First-principles data

Yb2PdIr3 (R-3m) by r2SCAN meta-GGA -> ρ_calc 16.30 g/cm3, cell length c 13.16 Å, average distance d_avg from Pd to the 6 nearest atoms 2.667 Å